{"compound": "Ta6FeRu5", "space_group": "Immm", "method": "DFT (r2SCAN)", "formation energy [eV per atom]": -0.33}